Calculated properties

Crystal; Case; Functional; Remark; Result
InN (space group P63mc) with 1.39% Te occupancy of the N sites (4.5×10²⁰ Te atoms per cm³); neutral dopants on a regular lattice, r2SCAN cell of the dopant-free crystal, SOC off; TASK on r²SCAN geometries; the same calculation in HSE06 missed its lab check; "calculated Δ(E_C − E_V) of the pristine host with the same density n of jellium-compensated electrons -0.024 eV; optical gap widening in a charged cell of the undoped host with as many extra electrons and a uniform positive background 1.263 eV; optical effective mass m*_opt of the dopant-free host with as many extra electrons and a uniform neutralizing background 0.307 mₑ; unscreened free-carrier plasma energy of the undoped crystal with as many electrons and a uniform neutralising background 1.41 eV"
2H-MoSe₂ (P63/mmc) substitutionally doped with chlorine to 6.7×10²⁰ cm⁻³ (2.08% of the selenium sites); bulk layered crystal, periodic neutral dopants, undoped r2SCAN+rVV10 lattice, site symmetry 3m, no SOC; r²SCAN on r²SCAN+rVV10 geometries; "the same calculation in HSE06 missed its lab check; another form is close in energy, and other methods may prefer it"; calculated Δ(E_C − E_V) of the pristine host with the same density n of jellium-compensated electrons -0.002 eV
ZnTe (F-43m) with Na on 6.25% of the Zn sites (1.1×10²¹ cm⁻³); periodic array of neutral dopants, at the undoped r2SCAN+rVV10 lattice, no spin-orbit coupling; DFT-r2SCAN; the same calculation in HSE06 missed its lab check; "calculated shift in band-gap energy when the undoped host is given as many holes, balanced by a uniform negative background charge 0.020 eV; blue shift of the absorption edge of the undoped host at the same hole concentration in jellium 0.472 eV; Drude effective mass of the pure host with as many valence-band holes on a homogeneous negative background 0.547 mₑ; unscreened free-carrier plasma energy of the dopant-free host under p-type jellium doping to the same carrier concentration 1.67 eV"
MgZnO₂, Pmc2₁ phase, with 6.25% of Mg replaced by Nb (1.3 × 10^21 cm^-3); ordered alloy, periodic dopants in charge state q = 0, undoped lattice parameters from r2SCAN, w/o SOC; TASK on r²SCAN geometries; the same calculation in HSE06 missed its lab check; "calculated Δ(E_C − E_V) of the pristine host with the same density n of jellium-compensated electrons -0.095 eV; optical gap widening in a charged cell of the undoped host with as many extra electrons and a uniform positive background 0.948 eV; optical effective mass m*_opt of the dopant-free host with as many extra electrons and a uniform neutralizing background 0.512 mₑ; unscreened free-carrier plasma energy of the undoped crystal with as many electrons and a uniform neutralising background 1.89 eV"
InN (P63mc) with S on 2.78% of the N sites (8.9×10²⁰ cm⁻³); periodic array of neutral dopants, at the undoped r2SCAN lattice, no spin-orbit coupling; TASK on r²SCAN geometries; the same calculation in HSE06 missed its lab check; "calculated Δ(E_C − E_V) of the pristine host with the same density n of jellium-compensated electrons -0.047 eV; optical gap widening in a charged cell of the undoped host with as many extra electrons and a uniform positive background 1.662 eV; optical effective mass m*_opt of the dopant-free host with as many extra electrons and a uniform neutralizing background 0.391 mₑ; unscreened free-carrier plasma energy of the undoped crystal with as many electrons and a uniform neutralising background 1.77 eV"
MgZnO₂, Pmc2₁ phase, with 6.25% of Mg replaced by Mo (1.3 × 10^21 cm^-3); ordered alloy, periodic array of neutral dopants, at the undoped r2SCAN lattice, site symmetry 1, no spin-orbit coupling; HSE06 on r²SCAN geometries; "this method missed its lab check; another form is close in energy, and other methods may prefer it"; "calculated Δ(E_C − E_V) of the pristine host with the same density n of jellium-compensated electrons -0.164 eV; optical gap widening in a charged cell of the undoped host with as many extra electrons and a uniform positive background 0.994 eV; optical effective mass m*_opt of the dopant-free host with as many extra electrons and a uniform neutralizing background 0.473 mₑ; unscreened free-carrier plasma energy of the undoped crystal with as many electrons and a uniform neutralising background 1.96 eV"
GaSb:Si (F-43m, N_Si = 5.5×10²⁰ cm⁻³, 3.12% of Sb sites); ordered neutral dopants, r2SCAN+rVV10 lattice parameters of the pristine host, spin-orbit coupling neglected; DFT-r2SCAN; the same calculation in HSE06 missed its lab check; "calculated shift in band-gap energy when the undoped host is given as many holes, balanced by a uniform negative background charge 0.001 eV; blue shift of the absorption edge of the undoped host at the same hole concentration in jellium 0.487 eV; Drude effective mass of the pure host with as many valence-band holes on a homogeneous negative background 0.321 mₑ; unscreened free-carrier plasma energy of the dopant-free host under p-type jellium doping to the same carrier concentration 1.54 eV"
Ge (Fd-3m) with Cd on 3.12% of the Ge sites (1.4×10²¹ cm⁻³); periodic array of neutral dopants, at the undoped r2SCAN lattice, no spin-orbit coupling, conduction band edge taken at L; HSE06 on r²SCAN geometries; "this method missed its lab check; the band edge that is followed isn't the host's outermost in this method"; calculated shift in band-gap energy when the undoped host is given as many holes, balanced by a uniform negative background charge -0.034 eV
AlSb (F-43m) with Cd on 6.25% of the Al sites (1.1×10²¹ cm⁻³); periodic array of neutral dopants, at the undoped r2SCAN+rVV10 lattice, no spin-orbit coupling; DFT-r2SCAN; the same calculation in HSE06 missed its lab check; "calculated shift in band-gap energy when the undoped host is given as many holes, balanced by a uniform negative background charge 0.034 eV; Drude effective mass of the pure host with as many valence-band holes on a homogeneous negative background 0.446 mₑ; unscreened free-carrier plasma energy of the dopant-free host under p-type jellium doping to the same carrier concentration 1.82 eV"
I-substituted InGaZnO₄ (R3m, 2.78% of the O sublattice, 1.4×10²¹ cm⁻³); separate Ga and Zn layers, neutral dopants (periodic supercell), site neighbored by 1 Ga and 3 Zn, pristine r2SCAN lattice, spin-orbit coupling excluded; HSE06 on r²SCAN geometries; this method missed its lab check; "calculated Δ(E_C − E_V) of the pristine host with the same density n of jellium-compensated electrons -0.130 eV; optical gap widening in a charged cell of the undoped host with as many extra electrons and a uniform positive background 1.257 eV; optical effective mass m*_opt of the dopant-free host with as many extra electrons and a uniform neutralizing background 0.443 mₑ; unscreened free-carrier plasma energy of the undoped crystal with as many electrons and a uniform neutralising background 2.06 eV"
C-doped BAs (F-43m, 3.12% of As sites substituted, 1.1×10²¹ cm⁻³); neutral dopants on a regular lattice, r2SCAN cell of the dopant-free crystal, SOC off; LAK on r²SCAN geometries; the same calculation in HSE06 missed its lab check; "calculated shift in band-gap energy when the undoped host is given as many holes, balanced by a uniform negative background charge 0.018 eV; Drude effective mass of the pure host with as many valence-band holes on a homogeneous negative background 0.358 mₑ; unscreened free-carrier plasma energy of the dopant-free host under p-type jellium doping to the same carrier concentration 2.10 eV"
Be-doped AlSb (F-43m, 6.25% of Al sites substituted, 1.1×10²¹ cm⁻³); ordered neutral dopants, r2SCAN+rVV10 lattice parameters of the pristine host, spin-orbit coupling neglected; DFT-r2SCAN; the same calculation in HSE06 missed its lab check; "calculated shift in band-gap energy when the undoped host is given as many holes, balanced by a uniform negative background charge 0.034 eV; Drude effective mass of the pure host with as many valence-band holes on a homogeneous negative background 0.446 mₑ; unscreened free-carrier plasma energy of the dopant-free host under p-type jellium doping to the same carrier concentration 1.82 eV"
Ge-doped InGaZnO₄ (R3m, 4% of Zn sites, 4.9×10²⁰ cm⁻³); crystalline, Ga and Zn in distinct layers, ordered neutral dopants, lattice constants fixed at pristine r2SCAN values, SOC neglected; DFT-r2SCAN; the same calculation in HSE06 missed its lab check; "calculated Δ(E_C − E_V) of the pristine host with the same density n of jellium-compensated electrons -0.002 eV; optical gap widening in a charged cell of the undoped host with as many extra electrons and a uniform positive background 1.145 eV; optical effective mass m*_opt of the dopant-free host with as many extra electrons and a uniform neutralizing background 0.413 mₑ; unscreened free-carrier plasma energy of the undoped crystal with as many electrons and a uniform neutralising background 1.81 eV"
Zn2SnO4 (P4122) with Ta on 6.25% of the Sn sites (7.7×10²⁰ cm⁻³); periodic array of neutral dopants, at the undoped r2SCAN lattice, no spin-orbit coupling; LAK on r²SCAN geometries; the same calculation in HSE06 missed its lab check; "calculated Δ(E_C − E_V) of the pristine host with the same density n of jellium-compensated electrons -0.004 eV; optical gap widening in a charged cell of the undoped host with as many extra electrons and a uniform positive background 0.940 eV; optical effective mass m*_opt of the dopant-free host with as many extra electrons and a uniform neutralizing background 0.399 mₑ; unscreened free-carrier plasma energy of the undoped crystal with as many electrons and a uniform neutralising background 1.63 eV"
AlSb (F-43m) with Si on 3.12% of the Sb sites (5.4×10²⁰ cm⁻³); periodic array of neutral dopants, at the undoped r2SCAN+rVV10 lattice, no spin-orbit coupling; HSE06 on r²SCAN geometries; this method missed its lab check; "calculated shift in band-gap energy when the undoped host is given as many holes, balanced by a uniform negative background charge 0.001 eV; Drude effective mass of the pure host with as many valence-band holes on a homogeneous negative background 0.412 mₑ; unscreened free-carrier plasma energy of the dopant-free host under p-type jellium doping to the same carrier concentration 1.34 eV"
substitutional Ge_(1−x)Be_x (Fd-3m, x = 3.12%, [Be] = 1.4×10²¹ cm⁻³); periodically repeated neutral dopants, lattice constants fixed at the undoped r2SCAN values, no SOC, L-point conduction band edge; HSE06 on r²SCAN geometries; "this method missed its lab check; the band edge that is followed isn't the host's outermost in this method"; calculated shift in band-gap energy when the undoped host is given as many holes, balanced by a uniform negative background charge -0.034 eV
cubic ZnS (F-43m) with Br on 6.25% of the S sites (1.6×10²¹ cm⁻³); periodic array of neutral dopants, at the undoped r2SCAN lattice, no spin-orbit coupling; HSE06 on r²SCAN geometries; this method missed its lab check; calculated Δ(E_C − E_V) of the pristine host with the same density n of jellium-compensated electrons -0.174 eV
GaAlAs₂ (P-4m2) containing 1.4×10²¹ Si atoms/cm³ in place of 12.5% of the Al atoms; ordered alloy, periodic dopants in charge state q = 0, undoped lattice parameters from r2SCAN, w/o SOC; HSE06 on r²SCAN geometries; this method missed its lab check; calculated Δ(E_C − E_V) of the pristine host with the same density n of jellium-compensated electrons -0.018 eV
ZnO (space group P63mc) with 1.39% As occupancy of the Zn sites (5.9×10²⁰ As atoms per cm³); q = 0 dopants in a periodic supercell, undoped-host r2SCAN lattice parameters, site symmetry C_s, scalar-relativistic; TASK on r²SCAN geometries; "the same calculation in HSE06 missed its lab check; another form is close in energy, and other methods may prefer it"; "calculated Δ(E_C − E_V) of the pristine host with the same density n of jellium-compensated electrons -0.029 eV; optical gap widening in a charged cell of the undoped host with as many extra electrons and a uniform positive background 0.857 eV; optical effective mass m*_opt of the dopant-free host with as many extra electrons and a uniform neutralizing background 0.397 mₑ; unscreened free-carrier plasma energy of the undoped crystal with as many electrons and a uniform neutralising background 1.43 eV"
InAlP₂ (P-4m2) with 6.25% of the P sites occupied by S (1.4×10²¹ cm⁻³); ordered alloy, periodic dopants in charge state q = 0, undoped lattice parameters from r2SCAN, w/o SOC; LAK on r²SCAN geometries; the same calculation in HSE06 missed its lab check; calculated Δ(E_C − E_V) of the pristine host with the same density n of jellium-compensated electrons 0.000 eV
AlSb (F-43m) with Ge on 6.25% of the Sb sites (1.1×10²¹ cm⁻³); periodic array of neutral dopants, at the undoped r2SCAN+rVV10 lattice, no spin-orbit coupling; TASK on r²SCAN geometries; the same calculation in HSE06 missed its lab check; "calculated shift in band-gap energy when the undoped host is given as many holes, balanced by a uniform negative background charge 0.039 eV; Drude effective mass of the pure host with as many valence-band holes on a homogeneous negative background 0.437 mₑ; unscreened free-carrier plasma energy of the dopant-free host under p-type jellium doping to the same carrier concentration 1.84 eV"
Al-substituted Zn₂SnO₄ (P₄₁₂₂) (3.12% Zn-site substitution, [Al] = 7.7×10²⁰ cm⁻³); ordered neutral dopants, site CN = 6 (O neighbors), undoped-host lattice (r2SCAN), w/o SOC; LAK on r²SCAN geometries; the same calculation in HSE06 missed its lab check; "calculated Δ(E_C − E_V) of the pristine host with the same density n of jellium-compensated electrons -0.004 eV; optical gap widening in a charged cell of the undoped host with as many extra electrons and a uniform positive background 0.940 eV; optical effective mass m*_opt of the dopant-free host with as many extra electrons and a uniform neutralizing background 0.399 mₑ; unscreened free-carrier plasma energy of the undoped crystal with as many electrons and a uniform neutralising background 1.63 eV"
HfS₂ (P-3m1) with 5.56% of the S sites occupied by N (1.7×10²¹ cm⁻³); layered crystal in bulk form, neutral dopant superlattice, r2SCAN+rVV10 cell parameters of the undoped host, SOC excluded; r²SCAN on r²SCAN+rVV10 geometries; the same calculation in HSE06 missed its lab check; "calculated shift in band-gap energy when the undoped host is given as many holes, balanced by a uniform negative background charge 0.055 eV; Drude effective mass of the pure host with as many valence-band holes on a homogeneous negative background 0.894 mₑ; unscreened free-carrier plasma energy of the dopant-free host under p-type jellium doping to the same carrier concentration 1.60 eV"
Zn₂SnO₄ (P₄₁₂₂) with 3.12% of the O sites occupied by Cl (1.5×10²¹ cm⁻³); neutral dopants in a periodic cell, adjacent to 3 Zn and 1 Sn, pure-host r2SCAN lattice, point group 1 at the site, spin-orbit coupling excluded; LAK on r²SCAN geometries; the same calculation in HSE06 missed its lab check; "calculated Δ(E_C − E_V) of the pristine host with the same density n of jellium-compensated electrons -0.008 eV; optical gap widening in a charged cell of the undoped host with as many extra electrons and a uniform positive background 1.353 eV; optical effective mass m*_opt of the dopant-free host with as many extra electrons and a uniform neutralizing background 0.465 mₑ; unscreened free-carrier plasma energy of the undoped crystal with as many electrons and a uniform neutralising background 2.14 eV"